Calculated properties

When HfSiO4 (phase not stated) at ambient pressure is measured, the electronic permittivity is 3.8. When HfSiO4 [Cmmm, orthorhombic] (at a pressure of 4.5 GPa) is calculated with GGA-PBEsol, the lowest optical phonon at the zone centre (negative if imaginary) is 126.5 cm⁻¹ and the mean electronic relative permittivity is 4.301.
When MgTiNi2Bi2 [R3m] (+2% biaxial strain in the (0001) plane, other dimensions held) is calculated with GGA-PBE (remark: doubtful: the gap is so narrow that the bands may be crossed or inverted), the calculated smallest direct gap is 0.380 eV.